Calculated properties

HF attack in aqueous solution that breaks the Si–Si bond of the silicon model compound SiF3-SiF3, 1 M etchant, 3 more waters treated explicitly, associative channel; ωB97M-V/C-PCM//B3LYP-D4 (remark: this method missed its lab check; the change with temperature is unreliable; rough, as its top isn't a saddle); log10 of the per-bond transition state theory rate in s⁻¹ at 80 °C in 1 M etchant 3.9
reaction MoH2(cyclo[CCHCHCHCH])(Cp)* → MoH2(Cp)* + cyclo[CCHCHCHCH]* on Si-terminated Mo5Si3(110); RPBE//rev-vdW-DF2; energy barrier for the surface reaction from the adsorbed initial state 0.08 eV
β-Ga2O3 [C2/m], Ca_{Ga}–Ge_{Ga} center, charge +1, spin 1/2, on the Ga site with 4 O at a mean 1.84 Å and the Ga site with 6 O at a mean 2.00 Å, about C1 symmetry, nucleus: O with 3 Ga at 1.84 to 1.96 Å, 2.81 Å from the atom with the most spin; HSE; p-projected spin magnetization within the atom's PAW sphere 0.049 electrons
substitutional In on an Hf site near the amorphous HfO2/amorphous InGa3Zn2O8 interface, in a-HfO2 at 5.7 Å from interface 2, site with 7 bonds to O, E_F set at the a-InGa3Zn2O8 valence-band edge, against tetragonal In and hcp Hf phases; r²SCAN (remark: one site in one model; not checked against measurements); formation energy of the defect with charge q = 0 7.91 eV
the gas-phase oxidative addition Ru(cymene) + HF → RuH(cymene)F, cymene: p-cymene; ωB97X-D3(BJ) (ωB97X-V for some structures); entropy of activation at 298 K and 1 bar relative to the separated reactants on the triplet path -124.8 J/(mol K); ΔE_ZPE (triplet TS minus separated reactants) -4.2 kJ mol⁻¹
thermal ALD of MoSi2 on the Si-terminated (112) face of MoSi2 in its tetragonal structure (Mo(C6H6)2 pulse then SiH3CH3 pulse), doses: 10 Pa for 2 s then 100 Pa for 10 s, with 5 s purges; a mean-field microkinetic model on rev-vdW-DF2 (worse than guessing on published processes) (remark: this model missed its lab check; the model has no sink for the precursor's carbon, so any that stays limits growth; saturation is unsure, as dense layers rebuild the surface; self-limited growth, with solid SiC favoured); net Mo loading per cycle at T = 400 °C 2.1 atoms/nm²; net Si loading per cycle at T = 400 °C 4.3 atoms/nm²
SiF3CH3* → SiF2CH3* + F* on Si-terminated HfSi(210) (b < c < a); harmonic transition-state theory on rev-vdW-DF2 (remark: this method missed its lab check on barriers; DFT didn't follow the whole path); log10(k_f/s⁻¹) at 200 °C 8.4; log10(k_f/s⁻¹) at 300 °C 9.1; log10(k_f/s⁻¹) at 400 °C 9.6; log10 k_b (s⁻¹ per site, unit coverages) at 300 °C 4.0; log10 of the reaction probability per gas-surface collision at 300 °C -2.3
substitutional Ga on an As site near the Al2O3/GaAs(001) interface with As-terminated GaAs, 3.4 Å into the GaAs from interface 2, the lower As-terminated (001) face of GaAs against Al2O3, at a site bonded to 4 Ga; TASK (remark: one site in one model; the same calculation in HSE06 missed its lab check); defect transition level (-1/-2) above E_V of GaAs 0.74 eV
HfO2, oxygen recoil atom, monoclinic (baddeleyite), β = 99° with a < b < c, 3-coordinated by Hf, N = 192, T = 0 K, recoil direction d = [-0.48 0.21 1], 46° from the direction to a bonded neighbour, 1.1 Å miss distance from the O atom 2.5 Å ahead; r2SCAN molecular dynamics (remark: this method missed its lab check in oxides; the pseudopotentials are a few % off in the closest collision); minimum recoil energy to leave any persistent lattice defect 84.8 eV; E_d (Frenkel defect, not necessarily of the primary knock-on atom) 84.8 eV
hexagonal La2O3 [P-3m1], Cr on La's site, charge -2, spin 5/2, about C1 symmetry, nucleus: La with 7 O at 2.35 to 2.95 Å, 3.37 Å from the atom with the most spin, mean of 2 alike; HSE (remark: this charge is never the stable one; the ground state is unsure); Voronoi atomic spin population ρ 0.022 electrons; p-projected spin magnetization within the atom's PAW sphere 0.001 electrons; integrated d spin density inside the atomic PAW sphere 0.007 electrons; atomic f spin population ρ_f (PAW sphere) 0.004 electrons
the aqueous oxidation of the Ge-Ge bond of Ge(GeH3)3-GeH3 (a cluster model of germanium) by peracetic acid with HF, 3 further explicit waters, etchant at 1 mol/L, its parts already together, one-step oxidation; ωB97M-V/SMD//B3LYP-D4 (remark: this method missed its lab check; the change with temperature is unreliable; B3LYP-D4 and ωB97M-V disagree, so the saddle may be misplaced; probably too high, as this functional overestimates saddles with a long O-O bond; ωB97M-V's barriers for Ge and SiGe are far above those from measured etch rates); activation free energy at 80 °C (largest rise from the reactants or any earlier minimum) 161.1 kJ mol⁻¹; common logarithm of the transition-state theory (TST) rate per bond per second with 1 molar pre-associated etchant at 80 °C -11.0
the reactant complex of the gas-phase ligand exchange HfHCl3 + BH3 → HfH2Cl2 + BH2Cl, singlet; ωB97X-D3(BJ); hafnium–chlorine distance for the bond that the reaction cleaves 2.32 Å; Mayer bond order (MBO) of the Hf–Cl bond cleaved during the reaction 1.19; boron–hydrogen distance for the bond that the reaction cleaves 1.25 Å; Mayer bond order (MBO) of the B–H bond cleaved during the reaction 0.66; distance between the Hf and H atoms that become bonded in the reaction 2.11 Å; MBO(Hf–H) for the bond formed during the reaction 0.29